[r2SCAN] AlTi2C (P63/mmc, no. 194), Rh_Al: Bader charge of Rh = -1.85 e, magnetic moment of Rh = 0.04 μB, relaxation volume = -3.9 Å³, shortest Rh-Ti distance = 2.85 Å, shortest Rh-Al distance = 2.96 Å
[r2SCAN on r2SCAN+rVV10 geometries] clean (111) surface of rhodium, surface Rh atom (bonded to 9 Rh, and to O of the adsorbate; level with the adsorbate-free surface's top heavy atom; one of 3 alike) beside the adsorbed product of the step Cu(acac)2 → Cu(acac)* + acac*, adsorption density 1.01 nm⁻² (remark: the product may have lower forms): Bader charge of Rh (ground state) = 0.16 e, Bader charge of Rh (with the core hole, counting its charge) = 0.02 e, range of the initial-state Rh 3d5/2 shifts over the like atoms (highest less lowest) = 0.25 eV
[r2SCAN] HfC (Fm-3m, no. 225), Rh diffusion via vacancies, on the Hf sublattice, in a pair with one Hf vacancy: Bader charge of Rh (at the transition state) = 0.18 e, magnetic moment of Rh (at the transition state) = 0 μB, relaxation volume (at the transition state) = -1.1 Å³, shortest Rh-C distance (at the transition state) = 2.21 Å